Computed values

1. NaYbSe2 (R-3m): DFT (r2SCAN) total DOS at the Fermi energy calculated with SOC 0.83 per eV per atom
2. Al1 Ga5 Ir6 (Immm): DFT (r2SCAN) total DOS at the Fermi energy calculated with SOC 0.26 per eV per atom
3. Hf1 Ir1 Pt1 Zn1 (F-43m): DFT (r2SCAN) total DOS at the Fermi energy calculated with SOC 0.57 per eV per atom, cohesive energy per atom with spin-orbit coupling (SOC) 5.55 eV per atom
4. Ag2 S4 Sb1 Sn1 (Pmn2_1): r2SCAN+rVV10 total DOS at the Fermi energy calculated with SOC 0.43 per eV per atom
5. Hf4InC2Te (P-6m2): DFT (r2SCAN) total DOS at the Fermi energy calculated with SOC 0.16 per eV per atom
6. Ag4 Mg1 Sn1 (Cmmm): DFT (r2SCAN) total DOS at the Fermi energy calculated with SOC 0.26 per eV per atom
7. Cu1 Ir2 O6 (P321): DFT (r2SCAN) total DOS at the Fermi energy calculated with SOC 0.64 per eV per atom, cohesive energy per atom with spin-orbit coupling (SOC) 4.54 eV per atom
8. Au4 Sc3 Si2 (C2/m): DFT (r2SCAN) total DOS at the Fermi energy calculated with SOC 0.38 per eV per atom